At the r2SCAN level, Cd$_2$BiCl in R3m shows a crystallographic density D$_x$ of 5.576 g cm⁻³, a ⟨d$_{NN}$⟩ of 2.820 Å, an a-axis length of 4.848 Å, a length of lattice vector c of 20.60 Å and a mean bond length between the Bi site and its 4 nearest neighbours of 2.808 Å. At the MS-PBEl level, K2ZnSnSe4 in I-42m (remark: doubtful) shows an effective mass of electrons of 0.33 m_0. At the HSE06 level, CuHg2InS4 in Cm (-3.6% biaxial strain in the (100) plane) shows a calculated energy band gap of 0.60 eV. At the r2SCAN level, VFe$_5$S$_8$ in Pm shows a shortest S–X distance (X in the first shell) of 2.123 Å and a longest S bond length in the first coordination shell of 2.409 Å. At the PBEsol level, Na$_2$Ga$_2$SeTe$_3$ in Fmm2 (+1.2% (010) biaxial strain) shows an atomic volume of 26.9 Å³ per atom. According to MS0, UFe4Si4 in I4/m (+2.4% biaxial strain in the (001) plane) (remark: not the ground state) has an average DOS within approximately ±0.2 eV of the Fermi level of 0.706 states/eV per atom, a spin polarization P close to the Fermi level of 43.74 % and a highest spin moment of any atom of 2.188 μB. According to TM, Cr2Mn3Al in P4/mmm (+0.75% biaxial strain in the (100) plane) has an average DOS within approximately ±0.2 eV of the Fermi level of 0.584 states/eV per atom and a direction-averaged in-plane stress σ$_{ip}$ (positive for tension) of 4.544 GPa. According to MACE-MPA-0 (machine-learned potential), Ti$_2$MnFePt$_2$Al$_2$ in P-4m2 has a bulk modulus B of 168 GPa. At the PBEsol level, YSbSe3 in Cc shows a calculated energy band gap of 0.25 eV. According to r2SCAN, Nb$_3$Mo$_3$PbGe in R3 (uniaxially strained by +3% along [0001], zero transverse strain) has a ⟨d$_{NN}$⟩ of 2.609 Å, a shortest Ge–X distance (X in the first shell) of 2.859 Å and a longest Ge bond length in the first coordination shell of 2.916 Å. At the r2SCAN level, NbAuGa in P6$_3$/mmc shows a calculated energy band gap of 0.00 eV. At the N12 level, NaTaF$_3$ in Imma (remark: doubtful: a missing or small moment may come from starting with too little spin, or none) shows an average DOS within approximately ±0.2 eV of the Fermi level of 0.353 states/eV per atom. At the HSE06+D3(BJ) level, NbSnS2Se2 in C2/m (+3% shear strain between [010] and [001]) shows an average DOS within approximately ±0.2 eV of the Fermi level of 0.320 states/eV per atom, a strain-induced change in total energy of 2.778 meV atom⁻¹ and a shearing stress (τ) of 1.360 GPa. At the SevenNet-l3i5+D3(BJ) (machine-learned potential) level, Cu$_2$NbVO$_6$ in R3 (uniaxially strained by -4.5% along [0001], zero transverse strain) shows a strain-induced change in total energy of 13.45 meV atom⁻¹ and a uniaxial stress σ (positive in tension) of -9.352 GPa. According to M06-SX, C$_2$Cl$_6$Zn in P2$_1$/c (P = 2 GPa) has a calculated lowest direct bandgap of 5.084 eV. At the r2SCAN level, NbIrNiAl in P4$_2$/mmc shows an atomic volume of 14.3 Å³ per atom.